Simulation summary

[MEAM (force field)] Ca₃Mg in Cmcm, no. 63, uniaxial [001] strain of -0.75%: elastic strain energy = 0.211 meV per atom, axial stress under uniaxial loading (tensile positive) = -0.245 GPa
[MACE-MPA-0 (machine-learned potential)] Co₇Sn in Fm-3m, no. 225, uniaxial [110] strain of +2.4%: elastic strain energy = 4.088 meV per atom, axial stress under uniaxial loading (tensile positive) = 4.261 GPa